At the DFT (PBEsol) level, a slab cut parallel to the (112̄0) plane of Mg₂PbS₃ (about 8 Å thick, orientation given in the ordered crystal's axes, with zinc in place of the outermost lead) shows a mean nearest-neighbour (NN) spacing of 2.402 Å, a thickness between the outermost atoms of 6.621 Å and a separation between a replacement atom and the closest atom in the rest of the thin film of 2.137 Å.
At the DFT (r2SCAN) level, a (010) slab of orthorhombic Nb₂IrPdSi₂ (space group #26) (7.3 Å thick) shows a mean nearest-neighbour (NN) spacing of 2.487 Å, a slab thickness between the outermost nuclei of 5.838 Å and a closest atom–atom distance of 2.383 Å.
At the DFT (PBEsol) level, a (100) slab of monoclinic Ga₄AlN₃P₂ (space group #5) (3.8 Å thick) shows a mean nearest-neighbour (NN) spacing of 1.972 Å, a slab thickness between the outermost nuclei of 2.548 Å and a closest atom–atom distance of 1.866 Å.
At the DFT (r2SCAN) level, a (110) slab of tetragonal LaHfRh₂ (space group #123) (6.9 Å thick) shows a mean nearest-neighbour (NN) spacing of 2.786 Å, a slab thickness between the outermost nuclei of 5.519 Å and a closest atom–atom distance of 2.649 Å.
According to DFT (r2SCAN), a (010) slab of monoclinic La₆SbTe₃S₂ (space group #12) (6.5 Å thick) has a mean nearest-neighbour (NN) spacing of 3.036 Å, a slab thickness between the outermost nuclei of 4.841 Å and a closest atom–atom distance of 2.937 Å.
According to DFT (PBEsol), a (001) slab of monoclinic Ti₅MnIr₆ (space group #10) (6.6 Å thick) (remark: not the ground state) has a mean nearest-neighbour (NN) spacing of 2.582 Å, a slab thickness between the outermost nuclei of 4.579 Å and a closest atom–atom distance of 2.503 Å.
At the DFT (PBEsol) level, a slab cut parallel to the (100) plane of PtB (≈8 Å thick, Pt → Ni substitution at the outermost Pt sites) shows a mean nearest-neighbour (NN) spacing of 1.857 Å, a thickness between the outermost atoms of 5.213 Å and a separation between a replacement atom and the closest atom in the rest of the thin film of 1.955 Å.
According to DFT (r2SCAN), a (010) slab of orthorhombic Mg₅Rh₆Si (space group #65) (6.4 Å thick) has a mean nearest-neighbour (NN) spacing of 2.529 Å, a slab thickness between the outermost nuclei of 4.812 Å and a closest atom–atom distance of 2.399 Å.
At the DFT (PBEsol) level, a (100) slab of tetragonal UPd₂Ge₂ (space group #139) (6.1 Å thick) (remark: not the ground state) shows a mean nearest-neighbour (NN) spacing of 2.556 Å, a slab thickness between the outermost nuclei of 4.602 Å and a closest atom–atom distance of 2.414 Å.
At the DFT (r2SCAN) level, a (010) slab of tetragonal IrRhGe₄ (space group #141) (8.3 Å thick) shows a mean nearest-neighbour (NN) spacing of 2.501 Å, a slab thickness between the outermost nuclei of 6.304 Å and a closest atom–atom distance of 2.479 Å.
According to HSE06+D3, a sheet of CdI2-type CaI2 (space group P-3m1) (1 layer) has a mean nearest-neighbour (NN) spacing of 3.148 Å, a thickness between the outermost atoms of 3.526 Å and a lattice parameter along the a axis of 4.517 Å.
At the DFT (PBEsol) level, a slab cut parallel to the (100) plane of NbPt (≈9 Å thick, Nb → Ta substitution at the outermost Nb sites) shows a mean nearest-neighbour (NN) spacing of 2.721 Å, a thickness between the outermost atoms of 6.948 Å and a separation between a replacement atom and the closest atom in the rest of the thin film of 2.732 Å.
According to DFT (PBEsol), a (100) slab of orthorhombic Mn₃B₄ (space group #71) (5.8 Å thick) has a mean nearest-neighbour (NN) spacing of 1.883 Å, a slab thickness between the outermost nuclei of 4.553 Å and a closest atom–atom distance of 1.696 Å.
According to DFT (r2SCAN), a (110) slab of tetragonal Ti₂PdCu₂ (space group #129) (4.5 Å thick) has a mean nearest-neighbour (NN) spacing of 2.478 Å, a slab thickness between the outermost nuclei of 2.342 Å and a closest atom–atom distance of 2.432 Å.
According to DFT (r2SCAN), a (110) slab of tetragonal CoPd₂Al₃ (space group #123) (8.2 Å thick) has a mean nearest-neighbour (NN) spacing of 2.511 Å, a slab thickness between the outermost nuclei of 6.341 Å and a closest atom–atom distance of 2.410 Å.
At the hybrid DFT (HSE06) level, the (100) surface of Mg2AgAlS4 (space group I-42m) (5.7 Å film) shows a mean nearest-neighbour (NN) spacing of 2.279 Å, a slab thickness between the outermost nuclei of 5.728 Å and a closest atom–atom distance of 2.167 Å.